formula; case; theory; remark; magnetic moment per impurity atom [Bohr magnetons]; μ(Mn) [Bohr magnetons]; magnetic moment on the neighbours of Mn [Bohr magnetons]
P63mc phase of ZnO incorporating 2.6×10²¹ Mn atoms per cm³ in place of 6.25% of its Zn atoms; periodic neutral impurities, r2SCAN lattice of the undoped host, spin-orbit coupling neglected; LAK on r2SCAN geometries; not checked against measurements; 5; 4.42; 0.25